Calculations on K2TaBiO6 (P4/mmm) (on the lattice of K2TaNbO6) with PBE yield an average nearest-neighbor distance of 2.162 Å and an avg. NN distance at the Bi site (6 neighbors) of 2.049 Å. With PET-OMat-S (machine-learned potential), we obtain for hexagonal LaOs₃Pb₂ (#191) (remark: without LO-TO splitting) a highest optical phonon frequency at Γ of 188 cm^-1. Calculations on trigonal MgZn₅O₆ (#156) (+1% [1-100] uniaxial strain) with PBEsol yield a V/N of 12 Å3/atom. With PBE0@PBE, we obtain for orthorhombic ordered Sn₀.₂₅Ge₀.₂₅Si₀.₅O₂ (#71) (-1% [100] uniaxial strain) a theoretical band gap Eg of 5.3 eV.